With TM, we obtain for a slab model of the (100) surface of Pt₄In (around 9 Å thick, {310} surface in the parent cubic setting, substitutional Pd on the outermost Pt sites) a work function of 4.70 eV.

With GGA-PBEsol, we obtain for Mg₂Nb₂O₇(010) surface [C2/m] (8.7-Å-thick slab) a surface energy of 0.69 J/m2.

Calculations on MgV4GaC2 [P-6m2] with r²SCAN+D3(BJ)-ATM yield a density of states within about 0.2 eV of the Fermi level of 0.540 states/eV per atom.

Calculations on tetragonal VIr(101) surface (17.4-Å-thick slab) with MS-PBEl yield a calculated band gap of 0.00 eV.